First-principles data

Crystal  Case  Functional  Remark  Initial-state contribution to the O 1s binding energy shift from the average over O atoms in the defect-free film [eV]  Defect-induced initial-state shift in the O 1s binding energy of the same atom [eV]
glassy InGaZnO<sub>4</sub>  O atom (bonded to 2 In, 1 Ga and 1 Zn; 2.61 Å from the defect) at an O vacancy holding two H (charge 0; as two H on metals; the missing O was bonded to 3 In and 1 Zn; nearest metals Zn at 1.9 Å, In at 2.2 Å, In at 2.2 Å, In at 2.3 Å and Zn at 3.0 Å)  r²SCAN  not checked against measurements; a learned potential made the glass; with the core hole its sign may differ  0.08  0.01